Computed values

Pt5 Y3(11-21) slab (P-62m, no. 189)
functional: DFT (r2SCAN)
specific surface energy: 1.34 J/m^2

O9 Ti4 Tl2(100) slab (C2/m, no. 12)
functional: r2SCAN+rVV10
specific surface energy: 0.28 J/m^2

N1 Ti2 Zr1(10-13) slab (P6_3/mmc, no. 194)
functional: DFT (r2SCAN)
specific surface energy: 1.89 J/m^2

Ba1 P10(010) slab (Cmc2_1, no. 36)
functional: DFT (r2SCAN)
specific surface energy: 0.29 J/m^2

C2 Ni1 Y1(211) slab (Amm2, no. 38), no spin
functional: DFT (r2SCAN)
specific surface energy: 1.77 J/m^2

Ni3 Si2(010) slab (Cmcm, no. 63), no spin
functional: DFT (r2SCAN)
specific surface energy: 2.13 J/m^2

Ba3 O6 Ru1(11-1) slab (P2_1/c, no. 14)
functional: DFT (r2SCAN)
remark: perhaps lowered by a distortion
specific surface energy: 0.57 J/m^2

Ga2 I6 Zr1(02-21) slab (R-3, no. 148)
functional: r2SCAN+D4
specific surface energy: 0.16 J/m^2

Ho2O2Se (P-3m1), (01-11) surface
functional: r2SCAN+rVV10
specific surface energy: 0.93 J/m^2

Ag1 Ba1 Te2(113) slab (P4/nmm, no. 129)
functional: DFT (r2SCAN)
remark: perhaps lowered by a distortion
specific surface energy: 0.37 J/m^2

W3Re (Pm-3n), (110) surface
functional: DFT (r2SCAN)
specific surface energy: 3.68 J/m^2

L12 TiPd3(221) slab
functional: DFT (r2SCAN)
specific surface energy: 1.94 J/m^2

Ca3 Na1 O6 Ru1(01-12) slab (R-3c, no. 167)
functional: DFT (r2SCAN)
specific surface energy: 1.19 J/m^2

In1 Th2(112) slab (I4/mcm, no. 140)
functional: r2SCAN+rVV10
specific surface energy: 1.34 J/m^2

Bi4 Cs5(40-1) slab (C2/m, no. 12)
functional: r2SCAN+rVV10
specific surface energy: 0.25 J/m^2

ScZr2Ga2 (P4/mbm), (210) surface
functional: DFT (r2SCAN)
specific surface energy: 1.81 J/m^2

monazite LaPO4(031) slab
functional: DFT (r2SCAN)
specific surface energy: 0.73 J/m^2

Ga1 Ge2 Ni3(11-21) slab (P6/mmm, no. 191), no spin
functional: DFT (r2SCAN)
specific surface energy: 1.52 J/m^2

AgAlSnS4 (I-4), (112) surface
functional: DFT (r2SCAN)
specific surface energy: 0.56 J/m^2

tetragonal W5Si3(110) slab
functional: DFT (r2SCAN)
specific surface energy: 2.35 J/m^2

Ge1 Ni1 Sc1(210) slab (Pnma, no. 62), no spin
functional: DFT (r2SCAN)
specific surface energy: 1.68 J/m^2

Al1 C4 Sc3(112) slab (Immm, no. 71)
functional: DFT (r2SCAN)
specific surface energy: 1.55 J/m^2

VMnCoGa (F-43m), (110) surface
functional: DFT (r2SCAN)
specific surface energy: 1.88 J/m^2

Ge1 La2 Pd2(110) slab (C2/c, no. 15)
functional: DFT (r2SCAN)
specific surface energy: 1.08 J/m^2